| Formula | Theory | Remark | n-type barrier height [eV] | p-type barrier height [eV] |
|---|---|---|---|---|
| Ti3AlC (100)/cubic CdSe (110) | r2SCAN+rVV10 with HSE06 band edges | this method failed a lab check: a barrier's change between two metals on one substrate | -0.46 | 1.85 |